Calculated properties

YMg2ZnSn2 (Pmc2_1) by r2SCAN => mean Bader charge (Y) 1.56 e, mean Bader charge (Mg) 1.44 e, mean Bader charge (Zn) -0.24 e, mean Bader charge (Sn) -2.10 e
Li2CaMnI6 (R3) by r²SCAN+U+rVV10 => volume 33 Å³/atom
Rb2SrCaCl6 (P21/c) by r²SCAN+rVV10 => electron density of states mass 0.42 m_e, effective density of conduction states at 300 K 6.9e+18 per cm³, distance to the next conduction band 0.52 eV, hole mass 14 m_e, hole density of states mass 20 m_e, effective density of valence states at 300 K 2.2e+21 per cm³
LaHfB4 (P6/mmm) by r2SCAN => interband ε2 (3 eV) 13, interband ε2 (5 eV) 9.0
BiCuOS (C2221) by r2SCAN => distance to the next valence band 0.00 eV
Pd7SnSb2 (I4/mmm) by r2SCAN => absorption of a small sphere in water (400 to 700 nm) 21 μm²/μm³, absorption of a small sphere in water (700 to 1350 nm) 4.3 μm²/μm³
Zr3Co6P5 (Pmmn) by r2SCAN => volume 13 Å³/atom
Sc6InP2S3 (C2/m) by r2SCAN => interband ε2 (0.5 eV) 33, interband ε2 (0.75 eV) 24, interband ε2 (1 eV) 19, interband ε2 (1.25 eV) 15, interband ε2 (1.5 eV) 15, interband ε2 (2 eV) 11